Simulation summary

TlCuNpS<sub>3</sub> (Cmcm) by r2SCAN -> avg. Bader vol. (Tl) 30.1 Å3, avg. Bader vol. (Cu) 13.0 Å3, avg. Bader vol. (Np) 18.8 Å3, avg. Bader vol. (S) 27.2 Å3
NaCd(BF<sub>4</sub>)F<sub>2</sub> (C2) by r2SCAN -> effective mass of electrons 0.66 m₀
PdTh<sub>2</sub>Se<sub>4</sub> (Fdd2) by r²SCAN+rVV10 -> ΔH<sub>f</sub> -1.8 eV/atom
La<sub>2</sub>PH<sub>3</sub> (P-3m1) by r2SCAN -> ΔH<sub>f</sub> -1.1 eV/atom
RbRe<sub>3</sub>Br<sub>10</sub> (C2/m) by r²SCAN+rVV10 -> effective mass of electrons 13.00 m₀
CeEu<sub>3</sub>O<sub>6</sub> (R-3) by r2SCAN -> number of electrons in occupied 4f states per Eu atom 6.4, barycentre of the filled part of the Eu 4f band referenced to the Fermi energy -0.90 eV, number of electrons in occupied 2p states per O atom 4.8, barycentre of the filled part of the O 2p band referenced to the Fermi energy -3.28 eV
Pd7SnAs2 (I4/mmm) by r2SCAN -> ΔH<sub>f</sub> -0.4 eV/atom
Ca<sub>2</sub>VO<sub>4</sub>Br (Pbcm) by HSE06 -> calculated energy band gap 4.2 eV